DFT results

We ran LAK with a full core hole on r²SCAN geometries on an O atom (neighbours Zn at 1.92 Å (which has 4 O), Zn at 2.01 Å (3 O), In at 2.07 Å (5 O), In at 2.42 Å (5 O)) in low-density amorphous InGaZnO$_{4}$ (5.24 g/cm³) (sample 1, generated by quenching, no defect introduced, smeared by 1 eV, energy axis anchored to the peak position measured for ZnO) (remark: not checked against measurements; a learned potential made the glass) and found that its X-ray absorption cross-section σ at O K-edge peak 1 of 4 is 0.77 Mb, its O K-edge XANES peak height (absolute cross section, 2nd of 4 peaks) is 0.77 Mb, its absolute height of the 3rd of 4 oxygen K-edge absorption peaks is 0.67 Mb and its absolute height of the 4th of 4 oxygen K-edge XAS peaks is 0.43 Mb. We ran r²SCAN with a full core hole on an O atom (neighbours In at 2.06 Å (which has 6 O), In at 2.07 Å (5 O), In at 2.08 Å (5 O)) in amorphous InGaZnO_x (In/Ga/Zn molar ratio 5/1/3) (sample 3, generated by quenching, no defect introduced, smeared by 1 eV, energy axis anchored to the peak position measured for ZnO) (remark: not checked against measurements; a learned potential made the glass) and found that its X-ray absorption cross-section σ at O K-edge peak 1 of 3 is 0.75 Mb, its O K-edge XANES peak height (absolute cross section, 2nd of 3 peaks) is 0.89 Mb and its absolute height of the 3rd of 3 oxygen K-edge absorption peaks is 0.65 Mb. We ran r²SCAN with a full core hole on an O atom (neighbours Ga at 1.82 Å (which has 4 O), Ga at 1.84 Å (4 O), In at 2.27 Å (6 O)) in amorphous In-Ga-Zn oxide (In:Ga:Zn = 3:1:2) (defect-free, quenched sample 4, 1 eV broadening, energy scale calibrated to ZnO's measured peak) (remark: not checked against measurements; a learned potential made the glass) and found that its X-ray absorption cross-section σ at O K-edge peak 1 of 2 is 1.35 Mb and its O K-edge XANES peak height (absolute cross section, 2nd of 2 peaks) is 0.49 Mb. When an O atom (neighbours Zn at 2.05 Å (which has 4 O), In at 2.16 Å (5 O), In at 2.32 Å (5 O), In at 2.32 Å (5 O)) in amorphous In-Ga-Zn oxide (In:Ga:Zn = 2:1:2) (defect-free, quenched sample 1, 1 eV broadening, energy scale calibrated to ZnO's measured peak) is calculated with r²SCAN with half a core hole (remark: not checked against measurements; a learned potential made the glass), the X-ray absorption cross-section σ at O K-edge peak 1 of 4 is 1.33 Mb, the O K-edge XANES peak height (absolute cross section, 2nd of 4 peaks) is 0.69 Mb, the absolute height of the 3rd of 4 oxygen K-edge absorption peaks is 0.71 Mb and the absolute height of the 4th of 4 oxygen K-edge XAS peaks is 0.50 Mb. We ran r²SCAN with half a core hole on an O atom (neighbours In at 2.03 Å (which has 6 O), In at 2.06 Å (5 O), In at 2.11 Å (6 O)) in amorphous In2O3 (defect-free, quenched sample 3, 1 eV broadening, energy scale calibrated to ZnO's measured peak) (remark: not checked against measurements; a learned potential made the glass) and found that its X-ray absorption cross-section σ at O K-edge peak 1 of 4 is 0.87 Mb, its O K-edge XANES peak height (absolute cross section, 2nd of 4 peaks) is 0.83 Mb, its absolute height of the 3rd of 4 oxygen K-edge absorption peaks is 0.91 Mb and its absolute height of the 4th of 4 oxygen K-edge XAS peaks is 0.77 Mb. We ran LAK with a full core hole on r²SCAN geometries on an O atom (neighbours Zn at 1.96 Å (which has 4 O), In at 2.06 Å (5 O), Zn at 2.07 Å (5 O), Zn at 2.24 Å (5 O)) in amorphous InGaZnO_x (In/Ga/Zn molar ratio 1/1/4) (sample 3, generated by quenching, no defect introduced, smeared by 1 eV, energy axis anchored to the peak position measured for ZnO) (remark: not checked against measurements; a learned potential made the glass) and found that its X-ray absorption cross-section σ at O K-edge peak 1 of 3 is 1.06 Mb, its O K-edge XANES peak height (absolute cross section, 2nd of 3 peaks) is 0.69 Mb and its absolute height of the 3rd of 3 oxygen K-edge absorption peaks is 0.67 Mb. When an O atom (of a hydroxyl; neighbours Ga at 1.92 Å (which has 4 O), Ga at 1.93 Å (5 O); H at 0.968 Å; 0.97 Å from the defect) at interstitial H (charge +1; as a hydroxyl; nearest metals Ga at 2.5 Å, Ga at 2.6 Å, Ga at 2.9 Å, Ga at 3.0 Å and Ga at 3.3 Å) in amorphous form of Ga$_{2}$O$_{3}$ (1 eV smearing, energy calibration from the experimental ZnO peak position) is calculated with r²SCAN with a full core hole (remark: not checked against measurements; a learned potential made the glass), the X-ray absorption cross-section σ at O K-edge peak 1 of 2 is 1.98 Mb and the O K-edge XANES peak height (absolute cross section, 2nd of 2 peaks) is 0.65 Mb. We ran r²SCAN with a full core hole on an O atom (neighbours Ga at 1.85 Å (which has 4 O), Zn at 2.10 Å (4 O), In at 2.11 Å (5 O)) in amorphous InGaZnO_x (In/Ga/Zn molar ratio 1/3/2) (sample 2, generated by quenching, no defect introduced, smeared by 1 eV, energy axis anchored to the peak position measured for ZnO) (remark: not checked against measurements; a learned potential made the glass) and found that its X-ray absorption cross-section σ at O K-edge peak 1 of 2 is 1.13 Mb and its O K-edge XANES peak height (absolute cross section, 2nd of 2 peaks) is 0.43 Mb. When an O atom (neighbours Ga at 1.88 Å (which has 4 O), In at 2.16 Å (6 O), In at 2.25 Å (5 O), In at 2.25 Å (6 O)) in amorphous indium gallium oxide with an atomic In:Ga ratio of 3:1 (sample 3, generated by quenching, no defect introduced, smeared by 1 eV, energy axis anchored to the peak position measured for ZnO) is calculated with r²SCAN with half a core hole (remark: not checked against measurements; a learned potential made the glass), the X-ray absorption cross-section σ at O K-edge peak 1 of 2 is 0.96 Mb and the O K-edge XANES peak height (absolute cross section, 2nd of 2 peaks) is 1.32 Mb. We ran r²SCAN with a full core hole on an O atom (neighbours Zn at 1.99 Å (which has 3 O), Zn at 2.02 Å (4 O), In at 2.13 Å (6 O), In at 2.30 Å (6 O)) in amorphous In-Zn oxide (In:Zn = 1:3) (defect-free, quenched sample 4, 1 eV broadening, energy scale calibrated to ZnO's measured peak) (remark: not checked against measurements; a learned potential made the glass) and found that its X-ray absorption cross-section σ at O K-edge peak 1 of 2 is 1.21 Mb and its O K-edge XANES peak height (absolute cross section, 2nd of 2 peaks) is 0.79 Mb. We ran r²SCAN with half a core hole on an O atom (of a hydroxyl; neighbours Zn at 1.98 Å (which has 4 O), In at 2.19 Å (5 O), In at 2.53 Å (6 O); H at 0.970 Å; 0.97 Å from the defect) at interstitial H (charge +1; as a hydroxyl; nearest metals Zn at 2.3 Å, In at 2.6 Å, In at 2.8 Å, Ga at 2.8 Å and Zn at 3.3 Å) in amorphous InGaZnO_x (In/Ga/Zn molar ratio 1/1/2) (1 eV smearing, energy calibration from the experimental ZnO peak position) (remark: not checked against measurements; a learned potential made the glass) and found that its X-ray absorption cross-section σ at O K-edge peak 1 of 3 is 1.29 Mb, its O K-edge XANES peak height (absolute cross section, 2nd of 3 peaks) is 1.07 Mb and its absolute height of the 3rd of 3 oxygen K-edge absorption peaks is 0.62 Mb. When an O atom (neighbours Zn at 2.01 Å (which has 4 O), In at 2.16 Å (6 O), In at 2.17 Å (7 O), In at 2.44 Å (6 O)) in amorphous InGaZnO_x (In/Ga/Zn molar ratio 4/1/1) (sample 4, generated by quenching, no defect introduced, smeared by 1 eV, energy axis anchored to the peak position measured for ZnO) is calculated with r²SCAN with a full core hole (remark: not checked against measurements; a learned potential made the glass), the X-ray absorption cross-section σ at O K-edge peak 1 of 3 is 1.15 Mb, the O K-edge XANES peak height (absolute cross section, 2nd of 3 peaks) is 0.77 Mb and the absolute height of the 3rd of 3 oxygen K-edge absorption peaks is 0.47 Mb. We ran LAK with a full core hole on r²SCAN geometries on an O atom (neighbours In at 2.08 Å (which has 5 O), In at 2.20 Å (5 O), In at 2.27 Å (6 O)) in amorphous InGaZnO_x (In/Ga/Zn molar ratio 10/1/1) (sample 1, generated by quenching, no defect introduced, smeared by 1 eV, energy axis anchored to the peak position measured for ZnO) (remark: not checked against measurements; a learned potential made the glass) and found that its X-ray absorption cross-section σ at O K-edge peak 1 of 4 is 1.05 Mb, its O K-edge XANES peak height (absolute cross section, 2nd of 4 peaks) is 0.62 Mb, its absolute height of the 3rd of 4 oxygen K-edge absorption peaks is 0.44 Mb and its absolute height of the 4th of 4 oxygen K-edge XAS peaks is 0.37 Mb. When an O atom (neighbours Ga at 1.81 Å (which has 4 O), Ga at 1.92 Å (5 O), In at 2.18 Å (6 O)) in amorphous InGaZnO_x (In/Ga/Zn molar ratio 2/2/1) (sample 1, generated by quenching, no defect introduced, smeared by 1 eV, energy axis anchored to the peak position measured for ZnO) is calculated with r²SCAN with a full core hole (remark: not checked against measurements; a learned potential made the glass), the X-ray absorption cross-section σ at O K-edge peak 1 of 2 is 1.11 Mb and the O K-edge XANES peak height (absolute cross section, 2nd of 2 peaks) is 0.39 Mb. We ran LAK with a full core hole on r²SCAN geometries on the mean spectrum of 8 random O atoms in amorphous InGaZnO_x (In/Ga/Zn molar ratio 4/2/3) (sample 3, generated by quenching, no defect introduced, smeared by 1 eV, energy axis anchored to the peak position measured for ZnO) (remark: not checked against measurements; a learned potential made the glass) and found that its X-ray absorption cross section at the single peak of the oxygen K edge is 0.95 Mb. When an O atom (of a hydroxyl; neighbours In at 2.18 Å (which has 6 O), In at 2.22 Å (6 O), In at 2.38 Å (7 O); H at 0.980 Å; 0.98 Å from the defect) at interstitial H (charge +1; as a hydroxyl; nearest metals In at 2.6 Å, In at 2.7 Å, In at 2.7 Å, In at 3.0 Å and Ga at 3.0 Å) in amorphous indium gallium oxide with an atomic In:Ga ratio of 1:1 (1 eV smearing, energy calibration from the experimental ZnO peak position) is calculated with LAK with a full core hole on r²SCAN geometries (remark: not checked against measurements; a learned potential made the glass; includes a lasting rearrangement of the glass), the X-ray absorption cross-section σ at O K-edge peak 1 of 2 is 1.38 Mb and the O K-edge XANES peak height (absolute cross section, 2nd of 2 peaks) is 1.00 Mb. When an O atom (neighbours Ga at 1.84 Å (which has 4 O), Zn at 2.04 Å (4 O), Zn at 2.06 Å (4 O), In at 2.20 Å (6 O); 3.68 Å from the defect) at an O vacancy (charge +2; the missing O was bonded to 2 In, 1 Ga and 1 Zn; nearest metals In at 2.0 Å, Zn at 2.2 Å, Ga at 2.3 Å, In at 2.7 Å and Zn at 3.3 Å) in amorphous In-Ga-Zn oxide (In:Ga:Zn = 1:3:6) (1 eV broadening, energy scale calibrated to ZnO's measured peak) is calculated with r²SCAN with half a core hole (remark: not checked against measurements; a learned potential made the glass; includes a lasting rearrangement of the glass), the X-ray absorption cross-section σ at O K-edge peak 1 of 3 is 1.16 Mb, the O K-edge XANES peak height (absolute cross section, 2nd of 3 peaks) is 1.15 Mb and the absolute height of the 3rd of 3 oxygen K-edge absorption peaks is 0.69 Mb. When an O atom (neighbours Ga at 1.84 Å (which has 5 O), Ga at 1.87 Å (5 O), In at 2.08 Å (5 O)) in amorphous In-Ga-Zn oxide (In:Ga:Zn = 1:2:1) (defect-free, quenched sample 3, 1 eV broadening, energy scale calibrated to ZnO's measured peak) is calculated with r²SCAN with half a core hole (remark: not checked against measurements; a learned potential made the glass), the X-ray absorption cross-section σ at O K-edge peak 1 of 4 is 0.98 Mb, the O K-edge XANES peak height (absolute cross section, 2nd of 4 peaks) is 0.82 Mb, the absolute height of the 3rd of 4 oxygen K-edge absorption peaks is 1.04 Mb and the absolute height of the 4th of 4 oxygen K-edge XAS peaks is 0.80 Mb. We ran LAK with a full core hole on r²SCAN geometries on an O atom (neighbours Ga at 1.86 Å (which has 4 O), In at 2.12 Å (5 O), In at 2.37 Å (6 O); 2.2 Å from the defect) at an O vacancy (charge +2; the missing O was bonded to 2 In and 1 Ga; nearest metals Ga at 1.9 Å, In at 2.2 Å, In at 2.2 Å, In at 3.4 Å and In at 3.8 Å) in amorphous InGaZnO_x (In/Ga/Zn molar ratio 3/1/1) (1 eV smearing, energy calibration from the experimental ZnO peak position) (remark: not checked against measurements; a learned potential made the glass; includes a lasting rearrangement of the glass) and found that its X-ray absorption cross-section σ at O K-edge peak 1 of 4 is 1.26 Mb, its O K-edge XANES peak height (absolute cross section, 2nd of 4 peaks) is 0.50 Mb, its absolute height of the 3rd of 4 oxygen K-edge absorption peaks is 0.49 Mb and its absolute height of the 4th of 4 oxygen K-edge XAS peaks is 0.44 Mb.